Calculated properties

| crystal | symmetry | theory | result |
|---|---|---|---|
| Rb2CdF4 | I4/mmm | DFT (PBEsol) | bulk modulus B<sub>0</sub> 41 GPa |
| D1a WNi<sub>4</sub> | - | HSE06 hybrid DFT | density of states within about 0.2 eV of the Fermi energy 0.512 states/eV per atom |
| Pd<sub>5</sub>Cd | P4/mmm | r2SCAN meta-GGA | density 11.45 g/cc; average nearest-neighbor distance ⟨d<sub>NN</sub>⟩ 2.753 Å; lattice constant a 2.892 Å; unit-cell parameter c 11.17 Å; average of the 12 shortest interatomic distances from the Pd site 2.802 Å |
| InGa<sub>2</sub>P<sub>3</sub> | Imm2 | PET-OMat-S (machine-learned potential) | ΔE<sub>f</sub> -0.35 eV/atom |